Calculated properties

| compound | symmetry | case | method | result |
|---|---|---|---|---|
| tetragonal ordered Ga₀.₅Al₀.₅Sb | P4̄m2 | carriers: electrons | PBEsol, with HSE06's band energies | electron mobility along the highest-mobility axis (full matrix elements) 1500 cm²/(V s); ab-plane electron mobility μe for tetragonal, trigonal or hexagonal symmetry 1500 cm²/(V s); mobility of electrons along the unique axis c of a uniaxial crystal 920 cm²/(V s); weighted electron mobility μ(m*_DOS/me)^(3/2) 310 cm²/(V s); electron transport lifetime τtr 140 fs; thermopower magnitude at an electron density of 10¹⁸ cm⁻³ from the same model 380 μV/K |
| BeSiP2 | I-42d | carriers: electrons | PBEsol, with HSE06's band energies | electron mobility along the highest-mobility axis (full matrix elements) 570 cm²/(V s); ab-plane electron mobility μe for tetragonal, trigonal or hexagonal symmetry 570 cm²/(V s); mobility of electrons along the unique axis c of a uniaxial crystal 530 cm²/(V s); weighted electron mobility 430 cm²/(V s); electron transport lifetime τtr 110 fs; thermopower magnitude at an electron density of 10¹⁸ cm⁻³ from the same model 440 μV/K |